unsupported (001) thin film of I41/amd anatase TiO₂ with a thickness of 6 metal-atom layers, -2% equibiaxial strain, adsorbate-free | HSE06 on r²SCAN+rVV10 geometries (remark: not checked against measurements; the k-mesh can miss a band edge) | two-surface average ionization energy (IE): 7.70 eV | average electron affinity (EA) of the top and bottom surfaces: 4.14 eV | theoretical energy gap (counting any surface states): 3.55 eV
free-standing (110) slab of nonpolar orthorhombic (Pbcn) HfO₂ with 2 cation layers, Miller indices referred to a 4.9 × 5.7 × 5.2 Å cell, clean surface | HSE06 on r²SCAN+rVV10 geometries (remark: not checked against measurements; the k-mesh can miss a band edge) | two-surface average ionization energy (IE): 7.77 eV | average electron affinity (EA) of the top and bottom surfaces: 1.73 eV | theoretical energy gap (counting any surface states): 6.04 eV
a free-standing (001) film of 6 cation layers cut from monoclinic (P21/c) ZrO2, 1×2 cell, bare | one-shot HSE06 on r²SCAN+rVV10 orbitals and geometries (remark: not checked against measurements; the k-mesh can miss a band edge) | two-surface average ionization energy (IE): 8.67 eV | average electron affinity (EA) of the top and bottom surfaces: 3.15 eV | theoretical energy gap (counting any surface states): 5.52 eV
free-standing (001) slab of polar orthorhombic (Pca21) Hf₀.₅Zr₀.₅O₂ with 3 cation layers, polar axis c, Hf and Zr in alternate planes, 1×2 cell, with 1 × (O²⁻ added on the positive face and O²⁻ taken off on the negative face) per 53 Å² cell, faces named by its polarization as cut | one-shot HSE06 on r²SCAN+rVV10 orbitals and geometries (remark: not checked against measurements; the film left that phase as it relaxed, and what it became depends on the search; the k-mesh can miss a band edge) | ionization energy (IE) of the surface toward which the polarization points: 8.61 eV | ionization potential (IP) of the negative polar face: 8.17 eV | χ (P⁺ surface): 3.12 eV | electron affinity (EA) on the face with negative polarisation charge: 2.68 eV | theoretical energy gap (counting any surface states): 5.49 eV
free-standing (110) film of 3 cation layers cut from zinc blende (F-43m) ZnO, Miller indices referred to a 4.5 × 4.5 × 4.5 Å cell, clean surface | one-shot HSE06 on r²SCAN+rVV10 orbitals and geometries (remark: not checked against measurements; the k-mesh can miss a band edge) | two-surface average ionization energy (IE): 7.02 eV | average electron affinity (EA) of the top and bottom surfaces: 3.90 eV | theoretical energy gap (counting any surface states): 3.12 eV
a free-standing (11-20) film of 16 cation layers cut from wurtzite (P63mc) GaN, bare | r²SCAN+rVV10 (remark: the same calculation in HSE06 missed its lab check; the k-mesh can miss a band edge) | ionization energy from the bulk VBM averaged over both surfaces: 6.09 eV